Calculated properties

Compound & Symmetry & Method & ΔE_hull [meV/atom] & Cohesive energy (E_coh) [eV per atom] & D_calc [g/cc] & measured \\
\hline
RbKCl2 & R-3m & r2SCAN+rVV10 & 5 & 3.37 & 2.49 & K0.5Rb0.5Cl (alloy, rock salt, Fm-3m): density 2.434 g/cm³ (300 K, X-ray density) \\